Calculated properties

B2TaTi [Amm2] was studied in r2SCAN, where its resistivity rise at 300 K equals 0.48 % per K, its resistivity at 77 K equals 0.79 μΩ cm, its resistivity of 8nm wire along best of three axes at 300 K equals 13 μΩ cm, its current weighted mean free path at 300 K equals 9.9 nm, its Drude lifetime at 300 K equals 17 fs and its electronic thermal conductivity by Wiedemann Franz at 300 K equals 62 W/(m K). Within r2SCAN, SnTbZn [P63/mmc] is found to have a resistivity rise at 300 K of 0.35 % per K, a resistivity at 77 K of 5.6 μΩ cm, a resistivity of 8nm wire along best of three axes at 300 K of 63 μΩ cm, a current weighted mean free path at 300 K of 18 nm, a Drude lifetime at 300 K of 30 fs and an electronic thermal conductivity by Wiedemann Franz at 300 K of 24 W/(m K). IrSiZr [Pnma] was studied in r2SCAN, where its resistivity rise at 300 K equals 0.37 % per K, its resistivity at 77 K equals 16 μΩ cm, its resistivity of 8nm wire along best of three axes at 300 K equals 88 μΩ cm, its current weighted mean free path at 300 K equals 2.0 nm, its Drude lifetime at 300 K equals 5.9 fs and its electronic thermal conductivity by Wiedemann Franz at 300 K equals 7.5 W/(m K). Within r2SCAN, fluorite-type ScH2 [Fm-3m] is found to have a resistivity rise at 300 K of 0.44 % per K, a resistivity at 77 K of 1.1 μΩ cm, a resistivity of 8nm wire along best of three axes at 300 K of 24 μΩ cm, a current weighted mean free path at 300 K of 8.8 nm, a Drude lifetime at 300 K of 14 fs and an electronic thermal conductivity by Wiedemann Franz at 300 K of 50 W/(m K). Within r2SCAN, NbH (niobium monohydride) [Cccm] is found to have a resistivity rise at 300 K of 0.38 % per K, a resistivity at 77 K of 1.2 μΩ cm, a resistivity of 8nm wire along best of three axes at 300 K of 21 μΩ cm, a current weighted mean free path at 300 K of 14 nm, a Drude lifetime at 300 K of 16 fs and an electronic thermal conductivity by Wiedemann Franz at 300 K of 79 W/(m K). monoclinic tungsten diphosphide was studied in r2SCAN, where its resistivity rise at 300 K equals 0.40 % per K, its resistivity at 77 K equals 5.2 μΩ cm, its resistivity of 8nm wire along best of three axes at 300 K equals 40 μΩ cm, its current weighted mean free path at 300 K equals 5.7 nm, its Drude lifetime at 300 K equals 12 fs and its electronic thermal conductivity by Wiedemann Franz at 300 K equals 15 W/(m K). BiPtSe [P213] was studied in PBEsol + SOC, where its resistivity rise at 300 K equals 0.35 % per K, its resistivity at 77 K equals 10 μΩ cm, its resistivity of 8nm wire along best of three axes at 300 K equals 86 μΩ cm, its current weighted mean free path at 300 K equals 5.2 nm, its Drude lifetime at 300 K equals 8.6 fs and its electronic thermal conductivity by Wiedemann Franz at 300 K equals 14 W/(m K). Al3NiY [Pnma] was studied in r2SCAN, where its resistivity rise at 300 K equals 0.38 % per K, its resistivity at 77 K equals 2.8 μΩ cm, its resistivity of 8nm wire along best of three axes at 300 K equals 21 μΩ cm, its current weighted mean free path at 300 K equals 9.4 nm, its Drude lifetime at 300 K equals 16 fs and its electronic thermal conductivity by Wiedemann Franz at 300 K equals 32 W/(m K). Within r2SCAN, Cu4Si4Zr3 [Immm] is found to have a resistivity rise at 300 K of 0.37 % per K, a resistivity at 77 K of 7.3 μΩ cm, a resistivity of 8nm wire along best of three axes at 300 K of 51 μΩ cm, a current weighted mean free path at 300 K of 4.6 nm, a Drude lifetime at 300 K of 8.8 fs and an electronic thermal conductivity by Wiedemann Franz at 300 K of 16 W/(m K). Within r2SCAN, AuInPr [P-62m] is found to have a resistivity rise at 300 K of 0.34 % per K, a resistivity at 77 K of 11 μΩ cm, a resistivity of 8nm wire along best of three axes at 300 K of 34 μΩ cm, a current weighted mean free path at 300 K of 6.1 nm, a Drude lifetime at 300 K of 11 fs and an electronic thermal conductivity by Wiedemann Franz at 300 K of 15 W/(m K). Au5Ba [P6/mmm] was studied in PBEsol + SOC, where its resistivity rise at 300 K equals 0.34 % per K, its resistivity at 77 K equals 6.5 μΩ cm, its resistivity of 8nm wire along best of three axes at 300 K equals 27 μΩ cm, its current weighted mean free path at 300 K equals 6.4 nm, its Drude lifetime at 300 K equals 8.7 fs and its electronic thermal conductivity by Wiedemann Franz at 300 K equals 26 W/(m K). Within r2SCAN, Zr4Rh7Ge6 [Im-3m] is found to have a resistivity rise at 300 K of 0.36 % per K, a resistivity at 77 K of 14 μΩ cm, a resistivity of 8nm wire along best of three axes at 300 K of 130 μΩ cm, a current weighted mean free path at 300 K of 4.0 nm, a Drude lifetime at 300 K of 12 fs and an electronic thermal conductivity by Wiedemann Franz at 300 K of 7.6 W/(m K). HfTaN [P4/nmm] was studied in PBEsol + SOC, where its resistivity rise at 300 K equals 0.40 % per K, its resistivity at 77 K equals 3.3 μΩ cm, its resistivity of 8nm wire along best of three axes at 300 K equals 34 μΩ cm, its current weighted mean free path at 300 K equals 5.8 nm, its Drude lifetime at 300 K equals 8.2 fs and its electronic thermal conductivity by Wiedemann Franz at 300 K equals 31 W/(m K). Within r2SCAN, OSi3Ti5 [P63/mcm] is found to have a resistivity rise at 300 K of 0.41 % per K, a resistivity at 77 K of 4.3 μΩ cm, a resistivity of 8nm wire along best of three axes at 300 K of 35 μΩ cm, a current weighted mean free path at 300 K of 4.9 nm, a Drude lifetime at 300 K of 14 fs and an electronic thermal conductivity by Wiedemann Franz at 300 K of 15 W/(m K). Within r2SCAN, Au2Ba [P6/mmm] is found to have a resistivity rise at 300 K of 0.34 % per K, a resistivity at 77 K of 4.4 μΩ cm, a resistivity of 8nm wire along best of three axes at 300 K of 34 μΩ cm, a current weighted mean free path at 300 K of 14 nm, a Drude lifetime at 300 K of 15 fs and an electronic thermal conductivity by Wiedemann Franz at 300 K of 39 W/(m K). Within r2SCAN, NbW5 [Cmmm] is found to have a resistivity rise at 300 K of 0.37 % per K, a resistivity at 77 K of 0.60 μΩ cm, a resistivity of 8nm wire along best of three axes at 300 K of 16 μΩ cm, a current weighted mean free path at 300 K of 23 nm, a Drude lifetime at 300 K of 22 fs and an electronic thermal conductivity by Wiedemann Franz at 300 K of 150 W/(m K). AgAl2LaPt [P4/nmm] was studied in PBEsol + SOC, where its resistivity rise at 300 K equals 0.35 % per K, its resistivity at 77 K equals 7.8 μΩ cm, its resistivity of 8nm wire along best of three axes at 300 K equals 41 μΩ cm, its current weighted mean free path at 300 K equals 3.8 nm, its Drude lifetime at 300 K equals 7.6 fs and its electronic thermal conductivity by Wiedemann Franz at 300 K equals 18 W/(m K). Within r2SCAN, Sc3RhAl3Si2 [P-62m] is found to have a resistivity rise at 300 K of 0.39 % per K, a resistivity at 77 K of 4.4 μΩ cm, a resistivity of 8nm wire along best of three axes at 300 K of 61 μΩ cm, a current weighted mean free path at 300 K of 8.4 nm, a Drude lifetime at 300 K of 15 fs and an electronic thermal conductivity by Wiedemann Franz at 300 K of 18 W/(m K). Within r2SCAN, B2C2Y [P4/mbm] is found to have a resistivity rise at 300 K of 0.48 % per K, a resistivity at 77 K of 1.1 μΩ cm, a resistivity of 8nm wire along best of three axes at 300 K of 35 μΩ cm, a current weighted mean free path at 300 K of 9.8 nm, a Drude lifetime at 300 K of 11 fs and an electronic thermal conductivity by Wiedemann Franz at 300 K of 43 W/(m K). Within r2SCAN, L21 GaRu2V is found to have a resistivity rise at 300 K of 0.38 % per K, a resistivity at 77 K of 2.8 μΩ cm, a resistivity of 8nm wire along best of three axes at 300 K of 71 μΩ cm, a current weighted mean free path at 300 K of 19 nm, a Drude lifetime at 300 K of 44 fs and an electronic thermal conductivity by Wiedemann Franz at 300 K of 30 W/(m K). LaCuSb2 [P4/nmm] was studied in PBEsol + SOC, where its resistivity rise at 300 K equals 0.35 % per K, its resistivity at 77 K equals 5.5 μΩ cm, its resistivity of 8nm wire along best of three axes at 300 K equals 42 μΩ cm, its current weighted mean free path at 300 K equals 7.7 nm, its Drude lifetime at 300 K equals 8.8 fs and its electronic thermal conductivity by Wiedemann Franz at 300 K equals 27 W/(m K). Within r2SCAN, La3Sb5Ti [P63/mcm] is found to have a resistivity rise at 300 K of 0.35 % per K, a resistivity at 77 K of 9.5 μΩ cm, a resistivity of 8nm wire along best of three axes at 300 K of 37 μΩ cm, a current weighted mean free path at 300 K of 8.6 nm, a Drude lifetime at 300 K of 11 fs and an electronic thermal conductivity by Wiedemann Franz at 300 K of 15 W/(m K). CaLaPt2 [Amm2] was studied in r2SCAN, where its resistivity rise at 300 K equals 0.34 % per K, its resistivity at 77 K equals 4.0 μΩ cm, its resistivity of 8nm wire along best of three axes at 300 K equals 30 μΩ cm, its current weighted mean free path at 300 K equals 10 nm, its Drude lifetime at 300 K equals 16 fs and its electronic thermal conductivity by Wiedemann Franz at 300 K equals 38 W/(m K). Within PBEsol + SOC, AuSb2 (gold diantimonide) [Pa-3] is found to have a resistivity rise at 300 K of 0.34 % per K, a resistivity at 77 K of 5.3 μΩ cm, a resistivity of 8nm wire along best of three axes at 300 K of 52 μΩ cm, a current weighted mean free path at 300 K of 7.7 nm, a Drude lifetime at 300 K of 9.3 fs and an electronic thermal conductivity by Wiedemann Franz at 300 K of 30 W/(m K).